Calculated properties

1. 1T-PtTe2, ε_biax = -1% in the (10-10) plane: r2SCAN+rVV10 (remark: doubtful) mean magnitude of the group velocity on the Fermi surface 5.475 10⁵ m/s
2. TeO2 [P43212]: DFT-PBE formation enthalpy -0.77 eV/atom; vs lab value: formation enthalpy -77.1 kcal/mol (298 K)